DFT results

Q: What does HSE06 on r2SCAN geometries give for an O atom (bonded to 2 In and 1 Zn at 1.92 to 2.11 Å) in amorphous oxide with a metal composition of In:Ga:Zn = 1:3:2 (defect-free, melt-quenched sample 5) (remark: such values missed their lab check; a learned potential made the glass)?
A: The ¹⁷O QCC (C_Q) is 5.58 MHz.

Task: estimate the r2SCAN result for an O atom (bonded to 1 In, 1 Ga and 2 Zn; 2.61 Å from the defect) at an O vacancy holding two H (charge 0; as two H on metals; the missing O was bonded to 1 In, 1 Ga and 1 Zn; nearest metals Ga at 2.2 Å, Zn at 2.2 Å, In at 2.3 Å, Zn at 3.3 Å and Zn at 3.5 Å) in amorphous oxide with a metal composition of In:Ga:Zn = 1:3:6 (remark: such values missed their lab check; a learned potential made the glass).
Answer: ¹⁷O QCC (C_Q) 2.89 MHz and quadrupolar asymmetry 0.72

Task: estimate the r2SCAN with semicore states result for an O atom (bonded to 3 In and 1 Zn at 1.97 to 2.27 Å) in a-InGaZnO₄ (cooling rate 3 K/ps) (defect-free, melt-quenched sample 4) (remark: such values missed their lab check; a learned potential made the glass; the sign means little, as η is near 1).
Answer: ¹⁷O QCC (C_Q) -2.28 MHz

Task: estimate the r2SCAN result for an O atom (bonded to 2 In at 1.99 Å) in amorphous oxide with a metal composition of In:Ga:Zn = 2:1:1 (defect-free, melt-quenched sample 5) (remark: such values missed their lab check; a learned potential made the glass).
Answer: ¹⁷O QCC (C_Q) 5.71 MHz and quadrupolar asymmetry 0.72

Task: estimate the HSE06 on r2SCAN geometries result for an O atom (bonded to 4 In; 2.90 Å from the defect) at an O vacancy (charge +2; the missing O was bonded to 3 In; nearest metals In at 2.4 Å, In at 2.6 Å, In at 2.8 Å, In at 3.8 Å and In at 3.9 Å) in non-crystalline In₂O₃ (remark: such values missed their lab check; a learned potential made the glass; the sign means little, as η is near 1).
Answer: ¹⁷O QCC (C_Q) 3.27 MHz

Q: What does HSE06 on r2SCAN geometries give for an O atom (bonded to 2 Ga and 1 Zn; 3.69 Å from the defect) at an O vacancy (charge 0; the missing O was bonded to 2 Ga and 1 Zn; nearest metals Ga at 1.5 Å, Ga at 1.6 Å, Zn at 2.1 Å, Zn at 3.4 Å and Ga at 3.5 Å) in amorphous oxide with a metal composition of In:Ga:Zn = 1:2:1 (remark: such values missed their lab check; a learned potential made the glass)?
A: The ¹⁷O QCC (C_Q) is 6.29 MHz.

Q: What does HSE06 on r2SCAN geometries give for an O atom (bonded to 3 In; 3.14 Å from the defect) at an O vacancy (charge +2; the missing O was bonded to 3 In; nearest metals In at 1.7 Å, In at 2.3 Å, In at 2.4 Å, In at 3.1 Å and In at 3.3 Å) in amorphous oxide with a metal composition of In:Ga:Zn = 10:1:1 (remark: such values missed their lab check; a learned potential made the glass; includes a lasting rearrangement of the glass)?
A: The ¹⁷O QCC (C_Q) is 4.17 MHz.

Q: What does HSE06 on r2SCAN geometries give for an O atom (bonded to 3 Ga; 3.27 Å from the defect) at an O vacancy holding two H (charge +2; as one H on metal and a hydroxyl; the missing O was bonded to 4 Ga; nearest metals Ga at 1.8 Å, Ga at 2.0 Å, Ga at 2.2 Å, Ga at 2.2 Å and Ga at 3.3 Å) in amorphous In-Ga oxide (In:Ga = 1:2) (remark: such values missed their lab check; a learned potential made the glass)?
A: The ¹⁷O QCC (C_Q) is 4.82 MHz.

Q: What does r2SCAN give for an O atom (bonded to 1 In, 1 Ga and 2 Zn; 3.54 Å from the defect) at interstitial H (charge -1; as a hydroxyl; nearest metals Zn at 2.4 Å, Zn at 2.6 Å, Ga at 2.7 Å, In at 2.8 Å and In at 2.8 Å) in amorphous oxide with a metal composition of In:Ga:Zn = 4:2:3 (remark: such values missed their lab check; a learned potential made the glass; metals trap two of the electrons, and in HSE06 such forms are almost never as stable as charge +1)?
A: The ¹⁷O QCC (C_Q) is -2.71 MHz and the quadrupolar asymmetry is 0.60.

Task: estimate the HSE06 on r2SCAN geometries result for an O atom (neighbours Zn at 1.92 Å (which has 4 O), Zn at 1.97 Å (4 O), Zn at 2.03 Å (4 O), In at 2.22 Å (6 O); 2.7 Å from the defect) at an O vacancy holding two H (charge 0; as two H on metals; the missing O was bonded to 2 In and 2 Zn; nearest metals In at 2.1 Å, Zn at 2.2 Å, Zn at 2.3 Å, In at 2.3 Å and Zn at 3.3 Å) in amorphous In-Zn-O with In:Zn = 2:1 (remark: such values missed their lab check; a learned potential made the glass).
Answer: ¹⁷O QCC (C_Q) -2.88 MHz and quadrupolar asymmetry 0.31

Q: What does LAK on r2SCAN geometries give for an O atom (bonded to 2 Ga and 1 Zn; 3.91 Å from the defect) at interstitial H (charge +1; as a hydroxyl; nearest metals Ga at 2.4 Å, Ga at 2.5 Å, Zn at 2.8 Å, Zn at 2.9 Å and Zn at 3.3 Å) in amorphous Ga-Zn oxide (Ga:Zn = 2:1) (remark: such values missed their lab check; a learned potential made the glass; includes a lasting rearrangement of the glass)?
A: The ¹⁷O QCC (C_Q) is 5.48 MHz.

Task: estimate the LAK on r2SCAN geometries result for an O atom (neighbours Zn at 2.06 Å (which has 4 O), Zn at 2.07 Å (5 O), In at 2.07 Å (5 O), In at 2.19 Å (5 O); 2.52 Å from the defect) at an O vacancy (charge +2; the missing O was bonded to 3 In and 1 Zn; nearest metals Zn at 2.1 Å, In at 2.4 Å, In at 2.6 Å, In at 2.7 Å and Zn at 2.8 Å) in amorphous In-Zn-O with In:Zn = 1:1 (remark: such values missed their lab check; a learned potential made the glass).
Answer: ¹⁷O QCC (C_Q) 2.15 MHz and quadrupolar asymmetry 0.87

Task: estimate the LAK on r2SCAN geometries result for an O atom (bonded to 3 In and 1 Ga; 2.88 Å from the defect) at an O vacancy holding one H (charge +1; as H on metal; the missing O was bonded to 2 In, 1 Ga and 1 Zn; nearest metals Zn at 1.9 Å, In at 2.2 Å, Ga at 2.4 Å, In at 2.6 Å and Zn at 3.1 Å) in amorphous oxide with a metal composition of In:Ga:Zn = 2:1:2 (remark: such values missed their lab check; a learned potential made the glass).
Answer: ¹⁷O QCC (C_Q) -1.06 MHz

Task: estimate the r2SCAN result for an O atom (bonded to 2 In and 2 Ga; 3.00 Å from the defect) at an O vacancy holding one H (charge +1; as H on metal; the missing O was bonded to 2 In and 2 Ga; nearest metals Ga at 1.8 Å, Ga at 2.0 Å, In at 2.3 Å, In at 2.4 Å and Ga at 3.4 Å) in amorphous In-Ga-Zn oxide (In:Ga:Zn = 4:1:1) (remark: such values missed their lab check; a learned potential made the glass).
Answer: ¹⁷O QCC (C_Q) 1.54 MHz and quadrupolar asymmetry 0.27

Task: estimate the LAK on r2SCAN geometries result for an O atom (bonded to 1 In, 2 Ga and 1 Zn; 2.97 Å from the defect) at an O vacancy (charge +2; the missing O was bonded to 1 In and 3 Zn; nearest metals In at 1.6 Å, Zn at 2.5 Å, Zn at 2.5 Å, Zn at 2.7 Å and Ga at 3.0 Å) in amorphous oxide with a metal composition of In:Ga:Zn = 1:1:4 (remark: such values missed their lab check; a learned potential made the glass; the sign means little, as η is near 1).
Answer: ¹⁷O QCC (C_Q) -2.14 MHz

Q: What does HSE06 on r2SCAN geometries give for an O atom (bonded to 3 Ga at 1.89 to 1.94 Å) in amorphous In-Ga-O with In:Ga = 1:5 (defect-free, melt-quenched sample 1) (remark: such values missed their lab check; a learned potential made the glass)?
A: The ¹⁷O QCC (C_Q) is 4.56 MHz.